{"compound": "(110) AlFeMnNb surface", "space_group": "F-43m, cubic", "system": "10.4 Å thick layer", "method": "DFT-LDA", "vacuum work function [eV]": 4.82}
{"compound": "TiZrBa₂O₆", "space_group": "P4mm, tetragonal", "system": "point defect Fe_Ti, site fraction 1/4", "method": "MVS", "net magnetic moment of the simulation cell (spin only) [μ_B]": 4, "largest local magnetic moment (spin contribution) [μ_B]": 3.422}
{"compound": "Sc₈As₃SeS₄", "space_group": "R-3m, rhombohedral", "system": "point defect P_As, site fraction 1/6", "method": "r2SCAN meta-GGA", "lattice parameter a [Å]": 7.554, "lattice parameter c [Å]": 18.45, "mean dopant–neighbour distance over the 6 closest atoms [Å]": 2.610, "change in cell volume per atom [%]": -0.486}
{"compound": "Sr2NiWO6", "space_group": "I4/m", "system": "Cu substituting for Ni, 1 in 4", "method": "r2SCAN meta-GGA", "remark": "doubtful", "largest local magnetic moment (spin contribution) [μ_B]": 1.689}
{"compound": "VWS₄", "space_group": "P-3m1, trigonal", "system": "point defect Cr_V, site fraction 1/6", "method": "MS-PBEl", "remark": "doubtful: it includes the strain energy of another functional's geometry", "substitution energy E_sub [eV]": 1.11}
{"compound": "In₂GeSiO₇", "space_group": "Cm, monoclinic", "system": "point defect Sc_In, site fraction 1/6", "method": "DFT (PBEsol)", "substitution energy E_sub [eV]": -5.07}
{"compound": "PtV₁₅", "space_group": "Pm-3m, cubic", "system": "point defect Hᵢ⁰, in the vanadium-rich limit, using a cell of 32 atoms", "method": "HSE06 hybrid DFT", "remark": "doubtful: it includes the strain energy of another functional's geometry", "E_form [eV]": -0.61}
{"compound": "RhMoZr₂", "space_group": "P4/mmm, tetragonal", "system": "point defect Zr_Rh⁰, 32 atoms/cell", "method": "DFT (PBEsol)", "density of electronic states g(E) within roughly 0.4 eV on either side of the Fermi level [states/eV per atom]": 0.827}